We ran DFT (r2SCAN) on the (001) surface of Fe3CoGa [Cm] and found that its γ_surf is 2.08 J m⁻².
We ran DFT (r2SCAN) on the (001) surface plane of Co2 O8 Te3 [C2/c, monoclinic] and found that its γ_surf is 0.41 J m⁻².
We ran DFT (r2SCAN) on the (21-30) surface plane of Co4 Fe1 Pr1 [P-6m2, hexagonal] and found that its γ_surf is 1.86 J m⁻².
We ran r2SCAN+rVV10 on the (11-23) surface of K3B6O10Br [R3m] (remark: perhaps lowered by a distortion) and found that its γ_surf is 0.95 J m⁻².
When the (100) surface plane of Co4 Fe1 [I4/m, tetragonal] is calculated with DFT (r2SCAN), the γ_surf is 2.76 J m⁻².
When the (11-1) surface of WAl4 [Cm] is calculated with DFT (r2SCAN), the γ_surf is 1.58 J m⁻².
We ran DFT (r2SCAN) on the (201) surface plane of Na1 O4 Rb1 Zn3 [Cm, monoclinic] and found that its γ_surf is 0.61 J m⁻².
We ran DFT (r2SCAN) on the (221) surface plane of Cu4 Hf1 Si2 [P42/mnm, tetragonal] and found that its γ_surf is 1.71 J m⁻².
When the (110) surface of ZrSi2O6 [C2/c] is calculated with DFT (r2SCAN), the γ_surf is 0.96 J m⁻².
We ran DFT (r2SCAN) on the (111) surface plane of Ga1 In4 Ti5 [P4/mmm, tetragonal] and found that its γ_surf is 1.33 J m⁻².
We ran DFT (r2SCAN) on the (12-32) surface plane of As1 In1 O3 [R3m, rhombohedral] and found that its γ_surf is 0.84 J m⁻².
We ran DFT (r2SCAN) on the (10-10) surface plane of Cu1 Ga2 Sc3 [P-3m1, trigonal] and found that its γ_surf is 1.44 J m⁻².
We ran r2SCAN+rVV10 on the (01-18) surface plane of Hg1 Se2 Zn1 [R3m, rhombohedral] and found that its γ_surf is 0.39 J m⁻².
We ran DFT (r2SCAN) on the (100) surface plane of Au3 Ga2 Y1 [Pnma, orthorhombic] and found that its γ_surf is 0.98 J m⁻².
When the (210) surface plane of Hf1 O1 S1 [P213, cubic] is calculated with r2SCAN+rVV10, the γ_surf is 1.36 J m⁻².
We ran DFT (r2SCAN) on the (11-20) surface of HfMnGe [P-62m] and found that its γ_surf is 2.08 J m⁻².
We ran DFT (r2SCAN) on the (01-18) surface plane of Hf2 N3 Y2 [R-3m, rhombohedral] and found that its γ_surf is 1.22 J m⁻².
When the (111) surface plane of Al1 Ca2 Zn7 [P-4m2, tetragonal] is calculated with DFT-PBEsol (remark: perhaps lowered by a distortion), the γ_surf is 1.03 J m⁻².
We ran DFT (r2SCAN) on the (0001) surface of Sb3AsTe3 [R3m] and found that its γ_surf is 0.08 J m⁻².
We ran DFT (r2SCAN) on the (100) surface plane of Al1 Mg3 N1 [Pm-3m, cubic] and found that its γ_surf is 0.84 J m⁻².
We ran DFT (r2SCAN) on the (113) surface plane of Ca1 O4 Sr1 [P4/mmm, tetragonal] (remark: perhaps lowered by a distortion) and found that its γ_surf is 0.65 J m⁻².
When the (210) surface plane of Ca3 N1 Sb1 [Pm-3m, cubic] is calculated with r2SCAN+rVV10, the γ_surf is 1.25 J m⁻².
We ran DFT (r2SCAN) on the (10-13) surface plane of wurtsalt ZnZrN2 [P3m1, trigonal] (remark: may be polar) and found that its γ_surf is 1.64 J m⁻².
When the (100) surface plane of C1 Li1 N1 S1 [Pnma, orthorhombic] is calculated with r2SCAN+rVV10, the γ_surf is 0.25 J m⁻².
When the (211) surface plane of Ge1 S4 Zn2 [I-42m, tetragonal] is calculated with DFT (r2SCAN), the γ_surf is 0.51 J m⁻².
When the (111) surface plane of Pt1 Sb1 Y1 [F-43m, cubic] is calculated with DFT (r2SCAN) (remark: may be polar), the γ_surf is 1.48 J m⁻².
We ran DFT (r2SCAN) on the (021) surface of GaAl(PO4)2 [C2] (remark: may be polar) and found that its γ_surf is 1.31 J m⁻².
When the (12-38) surface plane of Ru4 Si1 V3 [R-3m, rhombohedral] is calculated with DFT (r2SCAN), the γ_surf is 2.66 J m⁻².
When the (01-12) surface plane of Os4 Ta1 Ti5 [R-3m, rhombohedral] is calculated with DFT (r2SCAN), the γ_surf is 2.82 J m⁻².
We ran r2SCAN+U on the (11-26) surface plane of F6 Fe1 In1 [R-3, rhombohedral] and found that its γ_surf is 0.75 J m⁻².
When the (310) surface plane of Ag1 Bi5 S8 [F-43m, cubic] is calculated with DFT (r2SCAN) (remark: perhaps lowered by a distortion), the γ_surf is 0.31 J m⁻².
When the (111) surface plane of F1 K1 S2 Zr1 [Pnma, orthorhombic] is calculated with r2SCAN+rVV10 (remark: perhaps lowered by a distortion), the γ_surf is 0.34 J m⁻².